compound; case; theory; remark; result
amorphous In2O3; "O atom (bonded to 3 In; 2.52 Å from the defect) at interstitial H (charge -1; as a hydroxyl; nearest metals In at 2.2 Å, In at 2.4 Å, In at 2.5 Å, In at 3.0 Å and In at 3.4 Å)"; r2SCAN; "such values missed their lab check; a learned potential made the glass; it may ionize in a larger cell; metals trap two of the electrons, and in HSE06 such forms are almost never as stable as charge +1"; "¹⁷O C_Q 4.22 MHz; electric-field-gradient (EFG) asymmetry η 0.70"
gas-phase dissociative ionization e⁻ + Al(NMe2) → Al⁺ + NMe2 + 2 e⁻; -; B2GP-PLYP-D3(BJ)//ωB97X-D3(BJ); not checked against measurements; thermodynamic threshold energy at 0 K 9.66 eV
bare (110)-oriented molybdenum surface; ordered monolayer of the amine C4H11N (R-NH2 → RNH2*, R = butyl), packing density 4.09 molecules/nm², 2 per supercell; rev-vdW-DF2; not checked against measurements; "monolayer formation energy per molecule from the uncoated substrate and the vapor (negative values favorable) -1.30 eV; reaction energy per unit area relative to the uncoated surface and gas-phase molecules (negative = favorable) -5.3 eV/nm²; work function Φ of the uncoated substrate 4.84 eV"
amorphous gallium-zinc oxide (1:2 Ga:Zn); "Zn atom (neighbours O at 1.89, 1.95 and 1.97 Å; nearest metal Ga at 2.55 Å; 5.38 Å from the defect) at an O vacancy holding one H (charge 0; as H on metal; the missing O was bonded to 2 Ga and 1 Zn; nearest metals Zn at 1.6 Å, Ga at 1.8 Å, Zn at 3.0 Å, Ga at 3.0 Å and Zn at 3.4 Å)"; r2SCAN; "a learned potential made the glass; this form is never the stable one in HSE06"; "Ns↑ − Ns↓ in the atom's PAW sphere 0.043 electrons; l = 1 projected spin population in the atom's PAW augmentation sphere 0.063 electrons; spin-up minus spin-down d occupation in the atom's PAW sphere 0.017 electrons"